Simulation summary

compound & case & theory & remark & result \\
\hline
a-TiO$_2$ with an OH site density of 4.1 sites/nm² & reaction O-[C3H9Si]* + MoO2Cl2 → O-MoOCl2(O[C3H9Si])* at a full inhibitor layer of (dimethylamino)trimethylsilane (bound by SiMe3(NMe2) + H* → SiC3H9* + C2H7N; 3.4 per nm²), less one molecule per cell,, simulation cell cross-section 1.46 nm² & r2SCAN+rVV10 & one patch of a glass that a learned potential made & shorter active Si-O distance in the transition state 2.01 Å; max of the two reacting Si-O distances at the TS 2.04 Å; r‡(Mo–O) for the reacting atoms 1.97 Å \\
a-HfO$_2$ with an OH site density of 6.7 sites/nm² & reaction O-[C3H9Si]* + Hf(OtBu)4 → O-Hf(OtBu)3* + [C3H9Si]OtBu (Hf(OtBu)4 = tetrakis(tert-butoxo)hafnium) at a full inhibitor layer of (dimethylamino)trimethylsilane (bound by SiMe3(NMe2) + H* → SiC3H9* + C2H7N; 2.5 per nm²), simulation cell cross-section 1.19 nm² & r2SCAN+rVV10 & one patch of a glass that a learned potential made & shorter active Si-O distance in the transition state 1.78 Å; max of the two reacting Si-O distances at the TS 2.31 Å; shorter active Hf-O distance in the transition state 2.08 Å; max of the two reacting Hf-O distances at the TS 2.36 Å \\
a-SiO$_2$ with an OH site density of 4.1 sites/nm² & reaction O-[C3H9Si]* + Ru(acac)3 → O-Ru(acac)2* + [C3H9Si]acac (Ru(acac)3 = tris(acetylacetonato)ruthenium) at a full inhibitor layer of (dimethylamino)trimethylsilane (bound by SiMe3(NMe2) + H* → SiC3H9* + C2H7N; 2.8 per nm²), less one molecule per cell,, simulation cell cross-section 1.45 nm² & r2SCAN+rVV10 & one patch of a glass that a learned potential made; the slab has a lower form & shorter active Si-O distance in the transition state 1.91 Å; max of the two reacting Si-O distances at the TS 2.05 Å; d(Ru–O)_TS, shortest of 3 reacting pairs 2.08 Å; maximum reacting Ru-O separation at the transition state among 3 2.70 Å \\
a-Al$_2$O$_3$ with an OH site density of 7.2 sites/nm² & reaction O-[C6H15Si]* + MoO2Cl2 → O-MoOCl2(O[C6H15Si])* at a full inhibitor layer of butyl(dimethylamino)dimethylsilane (bound by SiMe2(nBu)(NMe2) + H* → SiC6H15* + C2H7N; 2.7 per nm²), less one molecule per cell,, simulation cell cross-section 1.11 nm² & r2SCAN+rVV10 & an unconfirmed saddle; one patch of a glass that a learned potential made; the reference layer relaxed to a lower form; the slab has a lower form & shorter active Si-O distance in the transition state 1.91 Å; max of the two reacting Si-O distances at the TS 2.13 Å; r‡(Mo–O) for the reacting atoms 2.04 Å \\